Task: estimate the r²SCAN+rVV10 result for Ti₅ZnSb₂ in I4/mcm, #140.
Answer: net magnetic moment 0.00 μB/atom

Q: What does r²SCAN+rVV10 give for rhombohedral KNbO3 in R3m?
A: The net magnetic moment is 0.00 μB/atom.

Task: estimate the r²SCAN result for Mn9Bi8 in P-6m2.
Answer: net magnetic moment 1.67 μB/atom

Task: estimate the r²SCAN+rVV10 result for NaBi₁₅O₈F₃₂ in P1, #1.
Answer: net magnetic moment 0.00 μB/atom